DFT results

gas-phase dissociative ionization e⁻ + PCl2(NEt2) → PCl2 + NEt2⁺ (rearranged) + 2 e⁻ by ωB97M-V//ωB97X-D3(BJ) (remark: not checked against measurements) => thermochemical threshold energy at 0 K 8.21 eV
electron-impact ion-pair formation from gas-phase YF2 giving YF⁺ and F⁻ by B2GP-PLYP-D3(BJ)//ωB97X-D3(BJ) (remark: not checked against measurements) => thermochemical threshold energy at 0 K 9.49 eV
reaction TeO2Br(g) + e⁻ → TeOBr(g) + O⁻(g) by ωB97M-V//ωB97X-D3(BJ) (remark: not checked against measurements) => thermochemical threshold energy at 0 K 0.81 eV
gas-phase ion-pair formation e⁻ + MoO(Me-amd)2 → Mo(Me-amd)2⁺ + O⁻ + e⁻, Me-amd: N,N'-dimethylacetamidinato by ωB97M-V//ωB97X-D3(BJ) (remark: not checked against measurements) => thermochemical threshold energy at 0 K 10.93 eV